1. Ta2Nb5Ir (I4/mmm, #139): r2SCAN minimum niobium–iridium bond distance d_min 2.81 Å, Nb–Nb nearest-neighbor distance 2.81 Å, minimum tantalum–niobium bond distance d_min 2.82 Å